{"compound": "Sr₂Mn₃P₃F", "space_group": "P4/nmm", "system": "transition: Néel", "method": "r2SCAN+rVV10 fit to orders", "mean-field Néel temperature by the fit to orders [K]": 1661, "Curie-Weiss temperature by the fit to orders [K]": -2248, "magnon bandwidth by the fit to orders [meV]": 262, "magnon speed by the fit to orders [km/s]": 70.7}
{"compound": "CdGaCrF5", "space_group": "Pmmm", "system": "transition: Néel", "method": "r2SCAN+U fit to orders, mean field", "mean-field Néel temperature by the fit to orders [K]": 111}
{"compound": "CoI₂", "space_group": "Pna2₁", "system": "transition: Néel", "method": "r2SCAN+U+rVV10 fit to orders", "mean-field Néel temperature by the fit to orders [K]": 126, "Curie-Weiss temperature by the fit to orders [K]": -129, "magnon bandwidth by the fit to orders [meV]": 22, "magnon speed by the fit to orders [km/s]": 8.9, "lab value": "CoI2 (P-3m1): Curie-Weiss temperature = 0 K"}
{"compound": "FeMoO₄", "space_group": "Cmmm", "system": "transition: Néel", "method": "r2SCAN+U fit to orders", "mean-field Néel temperature by the fit to orders [K]": 347, "magnon speed by the fit to orders [km/s]": 12.9}
{"compound": "Ba2NiPoO6", "space_group": "Fm-3m", "system": "transition: Néel", "method": "r2SCAN+U fit to orders, mean field", "mean-field Néel temperature by the fit to orders [K]": 196}